thermally activated (plasma-free) ALD of Mo5Si3 on Mo5Si3(110) with Si termination, exposures in the order MoBr4, Si2Cl6, H2, doses: 10 Pa for 2 s then 100 Pa for 10 s then 100 Pa for 10 s, with 5 s purges by a mean-field microkinetic model on r2SCAN+rVV10//rev-vdW-DF2 (worse than guessing on published processes) (remark: this model missed its lab check; growth from the precursor alone may be false; some by-products' volatility is assumed; no growth of Mo5Si3; that may be false, as this functional puts deposition too far uphill; the outcome rests on a by-product's vapour pressure, which is very unsure) => net areal density of Mo atoms added per cycle at 400 °C 0.017 atoms/nm², net areal density of Si atoms added per cycle at 400 °C 0.00 atoms/nm²